Calculated properties

crystal	symmetry	method	result
Hg₃CrO₂F₆	R-3m, No. 166	r2SCAN+U+rVV10	chromium site moment 1.73 Bohr magnetons; oxygen site moment -0.04 Bohr magnetons
Mg₂Pt₃Al	P-3m1, No. 164	DFT-r2SCAN	DOS at EF with SOC 0.38 per eV per atom; cohesive energy including spin-orbit coupling 4.66 eV/atom
ScCoAs	Pnma, No. 62	DFT-r2SCAN	average Bader volume of Sc 10.7 Å³; average Bader volume of Co 13.8 Å³; average Bader volume of As 20.7 Å³
Tl2ReBr6	P-1	r2SCAN+rVV10	me* along [01−1] 0.73 m0; effective electron mass at 10° to the [111] direction 12 m0; mn* at 16° to the bc-plane normal 41 m0
Rb5CdF8	I-4	DFT-r2SCAN	shortest Cd–F bond length 2.30 Å; shortest Rb–F bond length 2.72 Å
MnPd9Sb2	P4/mmm	DFT-r2SCAN	DOS at EF with SOC 0.23 per eV per atom
Ta3AsP6O24	R3	DFT-r2SCAN	energy separation between the two highest valence bands 1.16 eV
Sr2ScPd3Sb4	P-4m2	DFT-r2SCAN	DOS at EF with SOC 0.47 per eV per atom
Ba3Zn2Ga3	C2/m	DFT-r2SCAN	unscreened intraband plasma energy 3.03 eV; lowest bare plasma energy over all polarisations 1.96 eV; lowest volume plasmon energy Ep 9.77 eV; Q_LSP (−ε′/ε″) at 633 nm 0.54; fraction of incident sunlight absorbed by an opaque specimen 42 %; VLT (10 nm film) 40 %
TmVO4	I41/amd	DFT-r2SCAN	thulium 5d occupation number per atom 1.1; centre of gravity of the occupied Tm 5d states with respect to the top of the valence band -2.68 eV; vanadium 3d occupation number per atom 2.9; centre of gravity of the occupied V 3d states with respect to the top of the valence band -3.07 eV; oxygen 2p occupation number per atom 4.8; centre of gravity of the occupied O 2p states with respect to the top of the valence band -2.00 eV
YZn3N3	P63/mmc	r2SCAN + SOC	SOC-induced valence-band spin splitting 0.00 meV; linear-in-k valence-band spin-splitting parameter 0.00 eV Å; spin splitting ΔCB 0.00 meV; spin-splitting coefficient αCB 0.00 eV Å
BaCu(SeO₃)₂	P2₁/c, No. 14	r2SCAN+U	Vzz at the Ba nucleus -6.16 ×10²¹ V/m²; Ba-site field-gradient asymmetry parameter 0.39; modulus of the barium nuclear quadrupole coupling e²Qq/h 35.1 MHz; highest ν_NQR(Ba) 18.0 MHz; Vzz at the Cu nucleus -14.9 ×10²¹ V/m²; Cu-site field-gradient asymmetry parameter 0.10